Relaxed structures from a DFT study of a free-standing 2.88 nm thick (001) film of Al3Hf (I4/mmm); D022 structure, 13 atomic layers, both faces Al-terminated

They can include metastable forms, forms that only their symmetry keeps from distorting, and reference structures, such as a clean host or a free molecule. Many lattices were held, and may come from another functional.

A film (20 Al and 6 Hf atoms), relaxed in PBEsol:
26
Lattice="3.919 0 0 0 3.919 0 0 0 41.5" pbc="T T F"
Al 1.959 0 7.64
Al 0 1.959 7.64
Hf 1.959 1.959 9.713
Al 0 0 9.829
Al 1.959 0 11.932
Al 0 1.959 11.932
Hf 0 0 14.126
Al 1.959 1.959 14.189
Al 1.959 0 16.343
Al 0 1.959 16.343
Hf 1.959 1.959 18.541
Al 0 0 18.553
Al 1.959 0 20.75
Al 0 1.959 20.75
Al 1.959 1.959 22.947
Hf 0 0 22.959
Al 1.959 0 25.157
Al 0 1.959 25.157
Al 0 0 27.311
Hf 1.959 1.959 27.374
Al 1.959 0 29.568
Al 0 1.959 29.568
Al 1.959 1.959 31.671
Hf 0 0 31.787
Al 1.959 0 33.86
Al 0 1.959 33.86

A film (20 Al and 6 Hf atoms), relaxed in r2SCAN:
26
Lattice="3.919 0 0 0 3.919 0 0 0 41.5" pbc="T T F"
Al 1.959 0 7.641
Al 0 1.959 7.641
Hf 1.959 1.959 9.705
Al 0 0 9.836
Al 1.959 0 11.927
Al 0 1.959 11.927
Hf 0 0 14.122
Al 1.959 1.959 14.192
Al 1.959 0 16.343
Al 0 1.959 16.343
Hf 1.959 1.959 18.542
Al 0 0 18.553
Al 1.959 0 20.75
Al 0 1.959 20.75
Al 1.959 1.959 22.947
Hf 0 0 22.958
Al 1.959 0 25.157
Al 0 1.959 25.157
Al 0 0 27.308
Hf 1.959 1.959 27.378
Al 1.959 0 29.573
Al 0 1.959 29.573
Al 1.959 1.959 31.664
Hf 0 0 31.795
Al 1.959 0 33.859
Al 0 1.959 33.859
